Computed values

1. orthorhombic yttrium orthoferrite, Fe_Y + Y_Fe antisite pair, charge: 0: r²SCAN+U energy to exchange two nearby atoms 2.59 eV
2. PdAsS (P213), As_Pd + Pd_As antisite pair, charge: 0: DFT-r2SCAN energy to exchange two nearby atoms 2.60 eV
3. SrCaGe (Pnma), Ca_Sr + Sr_Ca antisite pair, charge: 0: DFT-r2SCAN energy to exchange two nearby atoms 0.38 eV
4. BaGd2O4 (Pnma), Ba and Gd on each other's sites, charge: 0: DFT-r2SCAN energy to exchange two nearby atoms 2.04 eV
5. hexagonal tantalum disilicide, Si_Ta + Ta_Si antisite pair, charge: 0: DFT-r2SCAN energy to exchange two nearby atoms 4.89 eV
6. Li2Y5In9 (P4/nmm), In_Li + Li_In antisite pair, charge: 0: DFT-r2SCAN energy to exchange two nearby atoms 0.93 eV
7. Te2SO7 (Pmn21), O_S + S_O antisite pair, charge: 0: r²SCAN+rVV10 (remark: ends as another defect, in which an exchanged atom lies far from the site that it was given) energy to exchange two nearby atoms 9.30 eV
8. Ag2In2GeS6 (Cc), Ag and In on each other's sites, charge: 0: DFT-r2SCAN energy to exchange two nearby atoms 1.01 eV
9. IrVO5 (C2/c), Ir–V antisite pair, charge: 0: DFT-r2SCAN energy to exchange two nearby atoms 1.63 eV
10. Zr5Sn3P (P63/mcm), Sn and Zr on each other's sites, charge: 0: DFT-r2SCAN energy to exchange two nearby atoms 4.26 eV
11. delafossite AgAlO2 (R-3m), Ag and Al on each other's sites, charge: 0: DFT-r2SCAN energy to exchange two nearby atoms 7.70 eV
12. AgBiMo4O14 (I4), Ag and Bi on each other's sites, charge: 0: DFT-r2SCAN energy to exchange two nearby atoms 0.16 eV
13. wurtzite magnesium telluride, Mg_Te + Te_Mg antisite pair, charge: 0: r²SCAN+rVV10 (remark: ends as another defect, in which an exchanged atom lies far from the site that it was given) energy to exchange two nearby atoms 7.77 eV
14. LaIrIn5 (P4/mmm), In_Ir + Ir_In antisite pair, charge: 0: DFT-r2SCAN energy to exchange two nearby atoms 2.57 eV
15. EuZn5 (P6/mmm), Eu_Zn + Zn_Eu antisite pair, charge: 0: DFT-r2SCAN energy to exchange two nearby atoms 3.02 eV
16. La7Mo7O30 (R-3), La and Mo on each other's sites, charge: 0: r²SCAN+U energy to exchange two nearby atoms 3.46 eV
17. A15 Nb3Ga (Pm-3n), Ga_Nb + Nb_Ga antisite pair, charge: 0: DFT-r2SCAN energy to exchange two nearby atoms -0.09 eV
18. Zr3Zn3N (Fd-3m), Zn_Zr + Zr_Zn antisite pair, charge: 0: DFT-r2SCAN energy to exchange two nearby atoms 3.26 eV
19. C6H8CoO4 (C2/c), C and O on each other's sites, charge: 0: r²SCAN+rVV10 (remark: ends as another defect, in which an exchanged atom lies far from the site that it was given) energy to exchange two nearby atoms 3.59 eV
20. Ru2HfSi (Fm-3m), Hf and Si on each other's sites, charge: 0: DFT-r2SCAN energy to exchange two nearby atoms 1.21 eV
21. YFe2Si2 (I4/mmm), Fe_Si + Si_Fe antisite pair, charge: 0: DFT-r2SCAN energy to exchange two nearby atoms 2.37 eV
22. Nb2Te3 (C2/m), Nb_Te + Te_Nb antisite pair, charge: 0: r²SCAN+rVV10 energy to exchange two nearby atoms 4.88 eV
23. hexagonal pentatitanium trisilicide, Si_Ti + Ti_Si antisite pair, charge: 0: DFT-r2SCAN energy to exchange two nearby atoms 4.47 eV
24. AlB2-type TaB2 (P6/mmm), B and Ta on each other's sites, charge: 0: DFT-r2SCAN energy to exchange two nearby atoms 8.44 eV
25. B1 tantalum carbide, C_Ta + Ta_C antisite pair, charge: 0: DFT-r2SCAN energy to exchange two nearby atoms 16.15 eV
26. ordered Ba0.25Sr0.75O (Cmmm), Ba_Sr + Sr_Ba antisite pair, charge: 0: DFT-r2SCAN energy to exchange two nearby atoms -0.15 eV
27. ordered Mg0.5Cd0.5Te (I-42d), Cd_Mg + Mg_Cd antisite pair, charge: 0: r²SCAN+rVV10 energy to exchange two nearby atoms 0.00 eV
28. Pt2Ge3 (Pnma), Ge_Pt + Pt_Ge antisite pair, charge: 0: DFT-r2SCAN energy to exchange two nearby atoms 2.72 eV
29. Cu5Ag2 (C2/m), Ag_Cu + Cu_Ag antisite pair, charge: 0: DFT-r2SCAN energy to exchange two nearby atoms 0.07 eV
30. Ag2ZnSnS4 (I-42m), Ag and Zn on each other's sites, charge: 0: DFT-r2SCAN energy to exchange two nearby atoms 0.38 eV
31. TiNiAs (Pnma), Ni and Ti on each other's sites, charge: 0: DFT-r2SCAN energy to exchange two nearby atoms 1.81 eV
32. IrGa2 (Cmcm), Ga_Ir + Ir_Ga antisite pair, charge: 0: DFT-r2SCAN energy to exchange two nearby atoms 1.98 eV